Calculated properties

[RPBE] fcc nickel, W–vacancy pair, in the lowest form on its migration path (remark: this method missed its lab check): Ω_rel = 0.6 Å³
[r2SCAN+rVV10] uncovered Al(111) surface, reaction Et* → CH2=CH2* + H* (ligand's decomposition on a metal; following C2H6 → Et* + H), 1.10 nm² cell: ZPE correction to Ea = -0.18 eV, difference in zero-point energy between products and reactants (products minus reactants) = -0.16 eV
[r2SCAN+rVV10] polar orthorhombic (Pca21) ZrO2 with Si on 3.12% of the cation sites and Sn on 3.12% of the cation sites, stress-free, one quasi-random Zr30SiSnO64 cell, single domain, axis 1 the long one and 3 along the polarization as counted from fluorite (remark: not checked against measurements): piezoelectric strain constant d33 = -3.6 pm/V, piezoelectric strain constant d31 = -6.3 pm/V, piezoelectric strain constant d32 = -3.5 pm/V, piezoelectric strain constant d15 = -6.8 pm/V, piezoelectric strain constant d24 = 12.0 pm/V, film piezoelectric modulus d33,f under substrate clamping, along c = -6.02 pm/V
[PBEsol ΔSCF on r2SCAN+rVV10 geometries] α-cristobalite SiO2(101) slab with single (Q3) silanols at a coverage of 4.9 nm⁻², C atom (in a molecule with no bond to the surface; bonded to 3 H and N; one of 2 alike) of intact adsorbed SiH3(NMe2), coverage 0.61 per nm² (remark: its lab check passed, but had no case like this): C 1s core ionization energy (relative to the vacuum level of the surface with no adsorbate, calibrated using one experimental peak) = 291.44 eV
[RPBE] O diffusion along the coincidence interface of Ru(0001) with O-terminated α-quartz SiO2(0001), matched at 13:4 surface cells, rotated by 13.9°, SiO2 strained by -0.9% and -0.9% (remark: the same calculation in r2SCAN missed its lab check; an idealized interface; some host atoms leave their sites in the lowest form; may depend on the cell's width): Q ∥ [2-1-10] (incl. any defect formation) = 2.17 eV, Q ∥ [01-10] (incl. any defect formation) = 2.17 eV, activation energy in the easiest direction minus the bulk value = 1.18 eV, difference between grain-boundary and bulk activation energies plus segregation energy (lowest-barrier direction) = -2.12 eV
[r2SCAN meta-GGA] amorphous InGaO_x (In/Ga = 1/5), In atom (bonded to 5 O at 2.10 to 2.40 Å), defect-free, quenched sample 4 (remark: such values missed their lab check, which had only other elements; a learned potential made the glass): ¹¹⁵In NQCC (C_Q) = 208 MHz, η (EFG) = 0.87
[rev-vdW-DF2] pristine Cu(110) slab, band of the rock of CH3 bonded to N (mixed with the antisymmetric N-C stretch of CH3 bonded to N; the 4th highest in wavenumber of 4 such; one mode per cell) at the reacting site after the step SiMe3(NMe2) → SiMe3* + NMe2*, 1.1 nm² cell (remark: such values missed their lab check in r2SCAN+rVV10; the product may have lower forms): harmonic wavenumber = 1012 1/cm
[rev-vdW-DF2//r2SCAN+rVV10] uncovered Rh(111) surface, reaction CCTBA → CO* + C11H10Co2O5* (dissociative adsorption), 0.99 nm² cell (remark: r2SCAN+rVV10 missed its lab check on barriers; its electronic state is in doubt; other bonds change too; r2SCAN+rVV10's magnetism here may be an artefact): reverse reaction barrier = 1.88 eV